Calculated properties

Q: What does r2SCAN with semicore states give for an In atom (bonded to 6 O at 2.06 to 2.34 Å) in low-density amorphous structure of InGaZnO4 at 5.24 grams per cubic centimetre (defect-free, quenched sample 3) (remark: such values missed their lab check, which had only other elements; a learned potential made the glass; the sign means little, as η is near 1)?
A: The C_Q(¹¹⁵In) is 249 MHz.

Q: What does LAK on r2SCAN geometries give for an In atom (bonded to 5 O; 3.24 Å from the defect) at interstitial H (charge +1; as a hydroxyl; nearest metals In at 2.7 Å, In at 2.8 Å, In at 3.1 Å, In at 3.2 Å and In at 3.2 Å) in amorphous In2O3 (remark: such values missed their lab check, which had only other elements; a learned potential made the glass; includes a lasting rearrangement of the glass)?
A: The C_Q(¹¹⁵In) is -162 MHz.

Task: estimate the HSE06 on r2SCAN geometries result for an In atom (neighbours O at 2.09, 2.12, 2.17, 2.18, 2.19 and 2.26 Å; nearest metal Ga at 2.87 Å; 2.56 Å from the defect) at interstitial H (charge +1; as a hydroxyl; nearest metals In at 2.6 Å, In at 2.6 Å, In at 2.9 Å, In at 3.2 Å and Ga at 3.4 Å) in amorphous ternary oxide containing indium and gallium in a mole ratio of 2 to 1 (remark: such values missed their lab check, which had only other elements; a learned potential made the glass).
Answer: C_Q(¹¹⁵In) -150 MHz and ηQ 0.61